Computed values

With DFT (r2SCAN), we obtain for MgInS<sub>2</sub> (magnesium indium sulfide) in Fd-3m a modulus of rigidity of 38 GPa and a Young's modulus of 96 GPa.
With r2SCAN+rVV10 with the gap of G0W0 from r2SCAN, with independent particles, we obtain for La<sub>2</sub>O<sub>2</sub>Te in I4/mmm (gap: G0W0, wavelength: 193, period: 100, width: 30, height: 150) a refractive index n of the film at 193 nm of 2.28 and an optical constant k of the film at 193 nm of 1.78.
Calculations on BiScCl<sub>6</sub> (bismuth scandium chloride) in C2 with DFT (r2SCAN) yield a magnetic moment of 0.00 μB per atom.
With DFT (r2SCAN), we obtain for the NaY<sub>2</sub>Mg<sub>2</sub>AsS<sub>4</sub> (3 1 -2) surface in C2/m a γ<sub>surf</sub> of 0.50 J/m2.
With Boltzmann equation in PET-MAD, on a structure that the potential relaxed and DFT didn't, we obtain for LiCu2VSe4 in P-42m (temperature: 300) a directionally averaged lattice contribution to the thermal conductivity at 300 K (MLFF + BTE) of 3.01 W m⁻¹ K⁻¹, a κ<sub>L</sub> along the highest-κ<sub>L</sub> direction (BTE, MLIP, 300 K) of 4.04 W m⁻¹ K⁻¹, a smallest principal value of the MLIP-based BTE lattice thermal conductivity tensor at 300 K of 0.95 W m⁻¹ K⁻¹, a highest-to-lowest directional ratio of lattice thermal conductivity κ<sub>l</sub> at 300 K obtained by solving the BTE with a machine learning potential (MLP) of 4.26, a directionally averaged lattice thermal conductivity κ<sub>L</sub> of the isotopically pure crystal at 300 K from the phonon BTE with an ML potential of 3.05 W m⁻¹ K⁻¹ and an average phonon linewidth as a percentage of frequency at 300 K from a BTE calculation with a machine learning potential (MLP) of 3.49 %.
With r2SCAN+rVV10, we obtain for CaCdSe<sub>2</sub> (calcium cadmium selenide) in R-3m a formation enthalpy of -1.48 eV/atom.
With r2SCAN+rVV10, we obtain for KSc2ZrO2N2 in R-3m a reflectance contrast between polarisations at 633 nm of 33 points.
Calculations on TiGeWO<sub>6</sub> in Cc with r2SCANh (remark: without LO-TO splitting) yield an ω<sub>max</sub>(Γ) of 996 cm^-1.
Calculations on LiIn<sub>2</sub> intermetallic in Immm with DFT (r2SCAN) yield a volume per atom of 22.3 Å^3/atom.
Calculations on a (0 0 1)-oriented surface of SrTiPd<sub>2</sub>Sb<sub>2</sub> (strontium titanium palladium antimonide) in I-42d with DFT (r2SCAN) yield an ionization energy of 3.43 eV.
Calculations on Cs<sub>2</sub>HgZn<sub>2</sub>SiTe<sub>6</sub> in C2/c with hybrid DFT (HSE06) yield a calculated smallest direct band-gap energy E<sub>g</sub>,dir of 1.61 eV.
Calculations on Ti<sub>4</sub>C<sub>3</sub> (titanium carbide) in Cmmm with DFT (r2SCAN) yield a magnetic moment of 0.00 μB per atom.
Calculations on Hg<sub>2</sub>Re<sub>3</sub>O<sub>12</sub> (mercury rhenium oxide) in P-3 with DFT (r2SCAN) yield a formation enthalpy of -1.43 eV/atom.
With r2SCANh, we obtain for MgAlON in I41md a calculated smallest direct band-gap energy E<sub>g</sub>,dir of 5.81 eV and a ρ of 3.82 g cm⁻³.
Calculations on Zr<sub>10</sub>Ni<sub>10</sub>Cu<sub>3</sub>Sn<sub>4</sub>Bi<sub>9</sub> in R3 with DFT (r2SCAN) yield a formation enthalpy of -0.47 eV/atom.
With DFT (r2SCAN), we obtain for CaYHf2N4 in Imma a lowest plasma energy ħω_p over all polarisations of 4.68 eV, a median-to-maximum ratio of the plasma frequencies along the three principal axes of 0.99, a solar absorptivity of a planar surface of 50 %, a luminous transmittance in daylight (10 nm film) of 94 %, a −ε′/ε″ (633 nm) of 0.00 and a 633 nm reflectivity of 2 %.
With Boltzmann equation in r2SCAN, with Rh's mass set to 27, we obtain for RhTaO<sub>4</sub> (rhodium tantalum oxide) in I4<sub>1</sub>md (temperature: 300, mass of: Rh, mass: 27.0) a relative coherence contribution to the lattice thermal conductivity at 300 K (BTE, r2SCAN, one element's mass changed) of 2.58 %, a Γ<sub>4ph</sub>/Γ<sub>total</sub> of heat-carrying phonons at 300 K (r2SCAN, BTE, mass of one element changed) of 5.2 %, a phonon MFP at 50% κ<sub>L</sub> accumulation at 300 K from the r2SCAN BTE with the atomic mass of one element modified of 122.9 nm, an a-axis lattice thermal conductivity κ<sub>lat</sub> at 300 K with mass substitution on one element (r2SCAN, phonon BTE) of 14.89 W m⁻¹ K⁻¹, a κ<sub>L</sub> along b at 300 K (r2SCAN, phonon BTE, modified mass for one element) of 14.89 W m⁻¹ K⁻¹ and a c-axis lattice thermal conductivity at 300 K from the Boltzmann transport equation in r2SCAN with the atomic mass of one element altered of 15.01 W m⁻¹ K⁻¹.
With HSE06, on the structure from r2SCAN+rVV10, of the electrons alone, at long wavelengths, we obtain for Sn<sub>8</sub>Si<sub>4</sub>TeSe<sub>5</sub>S<sub>10</sub> in P1 a HSE06-calculated refractive-index anisotropy Δn of 0.127 and an index of refraction calculated with HSE06 of 2.801.
With hybrid DFT (HSE06), we obtain for TlF (thallium fluoride) in Cmcm a calculated bandgap of 3.14 eV.
With DD-r2SCANH with spin-orbit coupling, we obtain for CuAlGeSiAs<sub>4</sub> in I-4 a DD-r²SCANH direct–fundamental gap difference E<sub>g</sub>,dir − E<sub>g</sub> of 0.30 eV.
With Boltzmann equation in r2SCAN+U, we obtain for Sr2Pb2CePrCu3O10 in Cm (remark: without scattering by spins) a mean phonon thermal conductivity κ<sub>ph</sub> at 300 K calculated using r2SCAN with a Hubbard U correction of 2.01 W m⁻¹ K⁻¹.
With hybrid DFT (HSE06), we obtain for NaBaInTe<sub>2</sub> (sodium barium indium telluride) in P3m1 a calculated bandgap of 1.75 eV.
With hybrid DFT (HSE06), we obtain for Ca<sub>3</sub>WO<sub>6</sub> (calcium tungsten oxide) in P2<sub>1</sub>/c a formation enthalpy of -2.85 eV/atom. Experimentally, it has a formation enthalpy of -2930.5 kJ/mol (298 K).
With DFT (r2SCAN), we obtain for TiW3Re2 in P-3m1 a compression modulus of 307 GPa.